Simulation summary

[Meep, on r2SCAN with the gap of G0W0 from r2SCAN] tetragonal LiInO2, gap: G0W0, wavelength: 193, period: 100, width: 30, height: 150: wire-grid polarizer extinction ratio at 193 nm = 11.4 dB, transmission of the wire grid at 193 nm = 52 %
[Meep, on r2SCAN+rVV10] CaZn2Ge2 [I4/mmm]: wire-grid polarizer extinction ratio at 193 nm = 12.1 dB, transmission of the wire grid at 193 nm = 30 %